{"compound": "amorphous In-Ga-Zn oxide (In:Ga:Zn = 2:3:1)", "system": "nearest metal to an H on metal at an O vacancy holding one H (charge -1; with two electrons trapped on metals)", "method": "LAK on r2SCAN geometries", "remark": "such values missed their lab check, which had only other elements; a learned potential made the glass; most sites are probably less stable than at charge +1", "size of the quadrupole coupling C_Q of ¹¹⁵In (mean over 5 sites where that is In) [MHz]": 326, "size of the quadrupole coupling C_Q of ¹¹⁵In (lowest of 5 sites where that is In) [MHz]": 189, "size of the quadrupole coupling C_Q of ¹¹⁵In (highest of 5 sites where that is In) [MHz]": 443, "scatter (1σ) of the size of the quadrupole coupling C_Q of ¹¹⁵In (over 5 sites where that is In) [MHz]": 93}
{"compound": "amorphous In-Zn-O with In:Zn = 1:2", "system": "metal with a share of the trapped electrons at an O vacancy holding one H (charge -1; with two electrons trapped on metals)", "method": "LAK on r2SCAN geometries", "remark": "such values missed their lab check, which had only other elements; a learned potential made the glass; most sites may ionize in a larger cell; some sites include a lasting rearrangement of the glass; most sites are probably less stable than at charge +1", "size of the quadrupole coupling C_Q of ¹¹⁵In (mean over 21 sites where that is In) [MHz]": 263, "size of the quadrupole coupling C_Q of ¹¹⁵In (lowest of 21 sites where that is In) [MHz]": 156, "size of the quadrupole coupling C_Q of ¹¹⁵In (highest of 21 sites where that is In) [MHz]": 418, "scatter (1σ) of the size of the quadrupole coupling C_Q of ¹¹⁵In (over 21 sites where that is In) [MHz]": 64, "size of the quadrupole coupling C_Q of ¹¹⁵In (mean over the 6 sites where it's bonded to 3 O) [MHz]": 310, "size of the quadrupole coupling C_Q of ¹¹⁵In (mean over the 10 sites where it's bonded to 4 O) [MHz]": 237}
{"compound": "non-crystalline In–Ga–Zn oxide with [In]:[Ga]:[Zn] = 4:1:1", "system": "metal atom (of those within 4 Å) whose 1s level changes most at an O vacancy (charge +2)", "method": "LAK on r2SCAN geometries", "remark": "such values missed their lab check, which had only other elements; a learned potential made the glass; most sites include a lasting rearrangement of the glass", "size of the quadrupole coupling C_Q of ¹¹⁵In (mean over 22 sites where that is In) [MHz]": 238, "size of the quadrupole coupling C_Q of ¹¹⁵In (lowest of 22 sites where that is In) [MHz]": 92, "size of the quadrupole coupling C_Q of ¹¹⁵In (highest of 22 sites where that is In) [MHz]": 382, "scatter (1σ) of the size of the quadrupole coupling C_Q of ¹¹⁵In (over 22 sites where that is In) [MHz]": 77}
{"compound": "amorphous In-Zn-O with In:Zn = 5:1", "system": "metal atom (of those within 4 Å) whose 1s level changes most at interstitial H (charge +1)", "method": "LAK on r2SCAN geometries", "remark": "such values missed their lab check, which had only other elements; a learned potential made the glass; some sites include a lasting rearrangement of the glass", "size of the quadrupole coupling C_Q of ¹¹⁵In (mean over the 7 sites where it's bonded to 6 O) [MHz]": 137}
{"compound": "amorphous In-Zn-O with In:Zn = 1:5", "system": "metal with a share of the trapped electrons at an O vacancy holding one H (charge -1; with two electrons trapped on metals)", "method": "HSE06 on r2SCAN geometries", "remark": "such values missed their lab check, which had only other elements; a learned potential made the glass; most sites may ionize in a larger cell; some sites include a lasting rearrangement of the glass; most sites are probably less stable than at charge +1", "size of the quadrupole coupling C_Q of ¹¹⁵In (mean over 10 sites where that is In) [MHz]": 308, "size of the quadrupole coupling C_Q of ¹¹⁵In (lowest of 10 sites where that is In) [MHz]": 137, "size of the quadrupole coupling C_Q of ¹¹⁵In (highest of 10 sites where that is In) [MHz]": 483, "scatter (1σ) of the size of the quadrupole coupling C_Q of ¹¹⁵In (over 10 sites where that is In) [MHz]": 107}
{"compound": "amorphous In-Ga oxide (In:Ga = 1:1)", "system": "nearest metal to an H on metal at an O vacancy holding two H (charge 0)", "method": "HSE06 on r2SCAN geometries", "remark": "such values missed their lab check, which had only other elements; a learned potential made the glass; some sites include a lasting rearrangement of the glass", "size of the quadrupole coupling C_Q of ¹¹⁵In (mean over 7 sites where that is In) [MHz]": 278, "size of the quadrupole coupling C_Q of ¹¹⁵In (lowest of 7 sites where that is In) [MHz]": 181, "size of the quadrupole coupling C_Q of ¹¹⁵In (highest of 7 sites where that is In) [MHz]": 461, "scatter (1σ) of the size of the quadrupole coupling C_Q of ¹¹⁵In (over 7 sites where that is In) [MHz]": 102}
{"compound": "amorphous In-Ga-O with In:Ga = 3:1", "system": "nearest metal to an H on metal at an O vacancy holding two H (charge 0)", "method": "LAK on r2SCAN geometries", "remark": "such values missed their lab check, which had only other elements; a learned potential made the glass", "size of the quadrupole coupling C_Q of ¹¹⁵In (mean over 7 sites where that is In) [MHz]": 182, "size of the quadrupole coupling C_Q of ¹¹⁵In (lowest of 7 sites where that is In) [MHz]": 76, "size of the quadrupole coupling C_Q of ¹¹⁵In (highest of 7 sites where that is In) [MHz]": 241, "scatter (1σ) of the size of the quadrupole coupling C_Q of ¹¹⁵In (over 7 sites where that is In) [MHz]": 57}